RbKAu2Te2 (P-3m1) by HSE06 with spin-orbit coupling -> narrowing of HSE06's band gap by spin-orbit coupling 0.00 eV